YIr4Ge6 (space group I-42m), (100) slab, 9.9 Å thick film
functional: hybrid DFT (HSE06)
computed band gap: 0.00 eV

NbSe2 (space group P6_3/mmc), Sb_Se (site 2 of 2), substituted fraction x = 1/32
functional: GFN1-xTB (tight binding)
remark: doubtful: the cells may differ in a second way, such as a distortion that only some of them made, so their differences needn't come from the stated change
DOS within ~0.4 eV of E_F: 1.004 states/eV per atom

NbPt, thin film exposing the (100) face, approx. thickness 9 Å, Ta instead of the outermost Nb
functional: DFT (r2SCAN)
DOS within ~0.2 eV of E_F: 1.006 states/eV per atom

CaAg2S2 (space group P-3m1), (11-20) slab, 8.3 Å thick film
functional: LDA+SOC
valence band maximum below the vacuum level: 4.82 eV